DFT results

RPBE//rev-vdW-DF2 gives the elementary step Al(C2H5)2(ads) + CuI(ads) → Al(C2H5)2I(ads) + Cu(ads) on θ-CuAl2(101) (Al/Cu termination) an activation barrier from the separately adsorbed reactants of 0.20 eV.

LAK on r2SCAN geometries gives the F-43m InP host with boron incorporated at 1.56% of the indium lattice positions (3.1×10²⁰ cm⁻³) (periodic dopant array, charge state q = 0, cell fixed to the undoped r2SCAN+rVV10 lattice, no SOC) (remark: not checked against measurements) a shift on doping of the lowest level into which the conduction band edge splits of -0.119 eV, a spectral weight of the lowest level into which the conduction band edge splits of 86 %, a shift on doping of the second-lowest level into which the conduction band edge splits of 0.449 eV and a spectral weight of the second-lowest level into which the conduction band edge splits of 12 %.

r²SCAN predicts that Sr on Hf's site next to interstitial Li in monoclinic HfO2 (space group P21/c) (charge -1) has a Bader charge of O (one atom 0.5 Å from the defect's centre) of -1.39 e, a Bader charge of Hf (one atom 2.0 Å from the defect's centre) of 2.60 e, a Bader charge of Hf (one atom 2.3 Å from the defect's centre) of 2.63 e, a Bader charge of O (one atom 2.5 Å from the defect's centre) of -1.34 e, a Bader charge of O (one atom 2.6 Å from the defect's centre) of -1.34 e and a Bader charge of O (one atom 2.8 Å from the defect's centre) of -1.33 e.

HSE06 predicts that a substitutional calcium impurity at the gallium site neighboring the gallium vacancy (CaGa–VGa) in monoclinic Ga2O3 (charge -1, spin 1/2, on the Ga site with 4 O at a mean 1.84 Å and the Ga site with 6 O at a mean 2.00 Å, about C1 symmetry, nucleus: O with 1 O at 1.30 Å, 1 Ga at 2.18 Å and 1 Ca at 2.37 Å, with the most spin) has a principal ¹⁷O hyperfine value (smallest in size) of 36.8 MHz, a principal ¹⁷O hyperfine value (middle in size) of 40.3 MHz, a principal ¹⁷O hyperfine value (largest in size) of -219 MHz and a core-polarization part of the isotropic ¹⁷O hyperfine coupling of 70.6 MHz.

DD-r2SCAN predicts that a vacancy of F in CaF2 (space group Fm-3m) (net spin 0 μB at charge +1 and 1 μB at charge 0) has a mass-weighted displacement ΔQ between the charge states (+1/0) of 3.57 amu^½ Å and a largest displacement of an atom between the charge states (+1/0) of 0.24 Å.

HSE06 ΔSCF on r2SCAN geometries predicts that a Ga atom (with a share of the trapped electrons; neighbours O at 1.86, 1.87 and 1.99 Å; nearest metal Zn at 2.44 Å; 2.39 Å from the defect) at interstitial H (charge -1; as a hydroxyl; nearest metals Ga at 2.4 Å, Zn at 2.5 Å, Zn at 2.5 Å, Zn at 2.7 Å and Zn at 2.7 Å) in amorphous gallium zinc oxide with an atomic Ga:Zn ratio of 1:2 (remark: not checked against measurements; a learned potential made the glass; metals trap two of the electrons, and in HSE06 such forms are almost never as stable as charge +1; includes a lasting rearrangement of the glass; without the cell's charged background, about 0.2 eV higher per unit of positive charge) has a core-level Ga 2p binding-energy shift (relative to its element's mean in the defect-free film) of -0.62 eV.

r²SCAN predicts that (Sr, Si) co-doped layered hexagonal AlN with 4.17% Sr and 4.17% Si on the cation sites, layers held flat (zero external stress, random alloy modelled by one Al44Sr2Si2N48 SQS) (remark: not checked against measurements) has an energy relative to the wurtzite phase of 294.9 meV per formula unit.

r2SCAN molecular dynamics gives the recoil ejection of F from the surface of initially bare MgO(100), with O replaced by 2 F at 2.8 per nm² (T = 0 K, cell area A = 1.41 nm², E_recoil = 17.41 eV, outward and ⊥ surface, F bound to 4 substrate Mg atoms, height −2.01 Å relative to the topmost atom, single trajectory) a magnetic moment within the F's atomic spheres (at 37.01 fs) of 0.00 μB, a magnetic moment within the F's atomic spheres (at 44.47 fs) of 0.00 μB, a magnetic moment within the F's atomic spheres (at 53.44 fs) of 0.20 μB and a magnetic moment within the F's atomic spheres (at 61.58 fs) of 0.24 μB.

PBEsol ΔSCF on r2SCAN+rVV10 geometries predicts that a Cl atom (bonded to Mo, and to In of the surface) of intact adsorbed MoO2Cl2 on clean bixbyite In2O3(111) surface (θ = 0.56 nm⁻²) (remark: its lab check passed, but had no case like this; at best metastable, as a reacted form is lower) has a core-level Cl 2p3/2 binding energy (from the vacuum level of the adsorbate-free surface, calibrated to one measured line) of 204.50 eV.

r2SCAN+rVV10//rev-vdW-DF2 predicts that the reaction Si3H8* → SiH3SiH2SiH2* + H* on Si-terminated IrSi(011) (axes b < a < c) precovered with 2.5 CH2CHCH2 per nm² (surface cell area 1.57 nm²) (remark: the same calculation in rev-vdW-DF2 missed its lab check on clean surfaces' barriers; the saddle has no imaginary mode on a rigid slab; the layer rearranges into a higher form than its reference, and a lower one may exist; the saddle is mainly another motion than the bond's breaking; it binds differently on the clean surface; the clean surface's value is doubtful) has an energy of the transition state less that on the clean surface, both relative to the gas of 0.95 eV.

ωB97M-V/SMD//B3LYP-D4 gives the rupture of the Si–N linkage upon OH⁻ attack on SiF3–N(SiH3)2 (a molecular model of silicon nitride) in aqueous media (with 6 extra explicit water molecules and 1 M etchant, via an associative route) (remark: this method missed its lab check; no saddle was found, so a constrained structure stands in for it) an electronic energy of the first transition state relative to the separated reactants (Si-O forms and 2 H transfers) of -14.6 kJ/mol.

optB88-vdW//rev-vdW-DF2 predicts that the reaction Rh(acac)(cod)* → Rh(CH3C(O)CHC(CH2)O)(cod)* + H* on Rh(211) precovered with 1.1 acac per nm² (1.78 nm² cell, acac: acetylacetonate, cod: 1,5-cyclooctadiene) (remark: the same calculation in rev-vdW-DF2 missed its lab check on clean surfaces' barriers; the clean surface was searched harder than the layer) has an energy of the transition state less that on the clean surface, both relative to the gas of -0.11 eV.